Calculated properties

a chalcopyrite-type Sb2SnZn(110) slab (4.4 Å thick film) was studied in DFT (PBEsol), where its calculated Eg^dir equals 0.810 eV. In experiments on bulk Sb2SnZn (chalcopyrite, I-42d), the band gap is 0.4 eV.
Ti3VO8 in Cm was studied in DFT (r2SCAN) (remark: doubtful: it includes the strain energy of another functional's geometry), where its ΔEf equals -3.13 eV atom⁻¹.